a-Si3N4 with 4.3 NH2/nm² and 4.3 NH/nm², etch step (*N)3SiF + HF(g) → (*N)2SiF2 + *NH (HF breaking the Si-N back bond, with a neighbouring group of the surface as the proton's relay), Si site with initial bond lengths Si-F 1.60 Å and Si-N 1.73, 1.76, 1.78 Å, breaking the 1.78 Å bond, 1.16 nm² cell
functional: HSE06-D3(BJ)//r²SCAN+rVV10
remark: r2SCAN+rVV10 missed its lab check on barriers; a higher saddle may lie on the way; its edge-sharing tetrahedra may be unusually reactive; one patch of a glass that a learned potential made; one site of one small amorphous model; the surface is metastable, as it has a lower form
activation energy from the adsorbed state: 1.59 eV
E_TS (relative to separated reactants): 0.81 eV
reverse barrier height: 2.74 eV

a-InZnO (In:Zn = 2:1), O atom (bonded to 1 In and 3 Zn; 3.63 Å from the defect) at an O vacancy with one H 2.7 Å away (charge -1; as H on metal; the missing O was bonded to 3 In and 1 Zn; the metals nearest to the vacant site are In at 1.5 Å, In at 2.1 Å, Zn at 2.2 Å, In at 2.4 Å and In at 3.7 Å)
functional: HSE06 on r²SCAN geometries
remark: such values missed their lab check; a learned potential made the glass; it may ionize in a larger cell; metals trap two of the electrons, and in HSE06 such forms are almost never as stable as charge +1
C_Q (e²qQ/h) of ¹⁷O: 2.49 MHz